Simulation summary

Within r²SCAN, orthorhombic TaCu3Te2S2 (space group Cmm2, #35) is found to have a CBM effective mass of 1.00 mₑ.
ScNiRhIr (space group Pmmm) was studied in r²SCAN, where its imaginary dielectric function ε_2 (interband only) at 3 eV equals 16 and its imaginary dielectric function ε_2 (interband only) at 5 eV equals 8.9.
Within r²SCAN+rVV10, trigonal Cu2Pt(NH3)2(CN)6 (space group P-3m1, #164) is found to have a per-atom electron population of the occupied Cu(3d) states of 9.6, a centre of gravity of the occupied Cu 3d states with respect to the top of the valence band of -0.62 eV, a per-atom electron population of the occupied Pt(5d) states of 8.2, a centre of gravity of the occupied Pt 5d states with respect to the top of the valence band of -7.29 eV, a per-atom electron population of the occupied C(2p) states of 2.6 and a centre of gravity of the occupied C 2p states with respect to the top of the valence band of -5.51 eV.
tetragonal Cu4Ca2GeP3 (space group P-4m2, #115) was studied in r²SCAN, where its average net Bader charge per Ca atom equals 1.42 e, its average net Bader charge per Cu atom equals 0.05 e, its average net Bader charge per Ge atom equals -0.09 e and its average net Bader charge per P atom equals -0.99 e.
Within r²SCAN, monoclinic KClO3 (space group P21/m) is found to have a bulk modulus B of 19 GPa.
Sc4Zn3Ga (space group R-3m) was studied in r²SCAN, where its zz component of the Ga electric-field-gradient tensor in its principal axis system equals -0.18 ×10²¹ V/m², its η of the EFG at Ga equals 0.00, its absolute value of the nuclear quadrupole coupling constant of gallium equals 0.735 MHz and its highest-frequency Ga NQR line equals 0.367 MHz.
orthorhombic ZnBaSiS4 (space group Fdd2, #43) was studied in r²SCAN+rVV10, where its effective hole mass along the crystallographic c axis equals 0.77 mₑ, its hole mass along the a-axis equals 1.5 mₑ and its hole effective mass along the b axis equals 44 mₑ.
Within r²SCAN, tetragonal SnRu2Sc (space group P4/mmm, #123) is found to have a ΔE_f of -0.54 eV/atom.
monoclinic PtPdSb6 (space group C2/m, #12) was studied in r²SCAN+rVV10, where its avg. Bader vol. (Pd) equals 20.2 Å³, its avg. Bader vol. (Pt) equals 23.7 Å³ and its avg. Bader vol. (Sb) equals 27.7 Å³.
Within r²SCAN, Sc3CuAg2 (space group P4/mmm) is found to have a Re(ε) at 633 nm of -2.5 and an absorptive part ε_2 of the complex permittivity for 633 nm light of 7.0.
Within r²SCAN, orthorhombic Ir2Ca3Ge3 (space group Cmcm, #63) is found to have a plasma frequency of 3.01 eV, a root mean square (RMS) electron velocity on the Fermi surface of 3.79 ×10⁵ m/s, an interconnect figure of merit ρλ of 22.5 ×10⁻¹⁶ Ω m², a ħω_p,min of 1.53 eV, a maximum Drude plasma frequency of 4.27 eV and a product of bulk resistivity and mean free path (ρ_0λ) along the optimal axis of 11.9 ×10⁻¹⁶ Ω m².
monoclinic PdTa2S6 (space group C2/m, #12) was studied in r²SCAN+rVV10, where its total solar absorptance of an opaque surface equals 66 %, its T_lum (film thickness 10 nm) equals 44 %, its width of the energy range where the principal components of Re ε differ in sign equals 0.00 eV and its average interband ε₂ between 800 and 2500 nm equals 6.0.
orthorhombic Bi2BaSe4 (space group Cmcm, #63) was studied in r²SCAN+rVV10, where its elastic constant C11 equals 91.4 GPa, its elastic constant C12 equals 40.0 GPa, its elastic constant C13 equals 32.6 GPa, its elastic constant C22 equals 68.4 GPa, its elastic constant C23 equals 45.0 GPa and its elastic constant C33 equals 72.8 GPa.
tetragonal Rh5Ti4Sc (space group P4/mmm, #123) was studied in r²SCAN, where its per-atom electron population of the occupied Sc(3d) states equals 1.8, its occupied Sc 3d band centre relative to E_F equals -2.54 eV, its per-atom electron population of the occupied Ti(3d) states equals 2.7, its occupied Ti 3d band centre relative to E_F equals -2.91 eV, its per-atom electron population of the occupied Rh(4d) states equals 8.3 and its occupied Rh 4d band centre relative to E_F equals -3.52 eV.
HgIr2O6 (space group C2/m) was studied in r²SCAN shifted to the HSE06 gap, where its theoretical offset of the absorption onset above the band gap equals 0.03 eV, its direct absorption edge (α = 10 μm⁻¹) equals 1.03 eV, its direct absorption coefficient at 589 nm equals 76 per μm and its photovoltaic efficiency limit of a 0.5 μm film from direct optical transitions equals 29.8 %.
99Ru Mössbauer spectroscopy of orthorhombic Ru3VTa2 (space group Cmmm, #65) was studied in r²SCAN, where its average isomer shift relative to Ru metal equals 0.03 mm/s.
triclinic C12H10Eu2O16 (space group P-1, #2) was studied in r²SCAN+rVV10, where its electron effective mass m_n* (density of states) equals 13 mₑ, its effective density of states for electrons at T = 300 K equals 1.2e+21 cm^-3, its energy distance to the next-lowest conduction band with the same spin orientation equals 0.01 eV, its energy separation to the opposite-spin conduction band minimum equals 3.17 eV, its hole effective mass m_p* equals 3.9 mₑ and its density of states effective mass of holes equals 4.2 mₑ.
Within r²SCAN, monoclinic Sn3MgSc2 (space group C2/c, #15) is found to have a bulk modulus B of 66 GPa.
tetragonal CdTl2GeTe4 (space group I-42m, #121) was studied in r²SCAN shifted to the HSE06 gap with spin–orbit coupling, where its long-wavelength index of refraction equals 3.55, its ion-clamped dielectric constant equals 12.6, its index of refraction at 589 nm equals 3.89, its optical anisotropy Δn in the long-wavelength limit equals 0.093, its optical birefringence at 589 nm equals 0.630 and its direct absorption edge (α = 1 μm⁻¹) equals 1.07 eV.
Within r²SCAN, trigonal LaGeSbO6 (space group P312, #149) is found to have a zz component of the O electric-field-gradient tensor in its principal axis system of -7.71 ×10²¹ V/m², a η of the EFG at O of 0.82, an absolute value of the nuclear quadrupole coupling constant of oxygen of 4.77 MHz and a highest-frequency O NQR line of 1.30 MHz.
monoclinic ordered Sr0.5Ca0.5CO3 (space group C2/c, #15) was studied in r²SCAN, where its splitting of the top two valence bands equals 0.45 eV.
TaWMo (space group I4mm) was studied in r²SCAN, where its DOS at E_F equals 0.36 per eV per atom.
tetragonal SnTaTi (space group I4/mmm, #139) was studied in r²SCAN, where its calculated density equals 9.88 g/cm³.
Within r²SCAN, tetragonal Ga4Mg4Sr5 (space group I4/m, #87) is found to have a plasma frequency of 2.69 eV, a root mean square (RMS) electron velocity on the Fermi surface of 3.50 ×10⁵ m/s, an interconnect figure of merit ρλ of 26.2 ×10⁻¹⁶ Ω m², a ħω_p,min of 2.12 eV, a maximum Drude plasma frequency of 3.56 eV and a product of bulk resistivity and mean free path (ρ_0λ) along the optimal axis of 16.0 ×10⁻¹⁶ Ω m².